Simulation summary

Task: estimate the r2SCAN shifted to the HSE06 gap result for BiSc$_{2}$OsO$_{8}$ (Cmmm, #65).
Answer: optical absorption edge at 10 μm⁻¹ (direct transitions only) 1.29 eV and photovoltaic efficiency limit of a 0.5 μm film from direct optical transitions 30.4 %

Q: What does r2SCAN give for Y$_{3}$Ir$_{2}$AuIn$_{3}$ (P$\bar{6}$2m, #189)?
A: The real dielectric function ε$_{1}$(633 nm) is 0.70 and the imaginary permittivity ε″ at 633 nm is 17.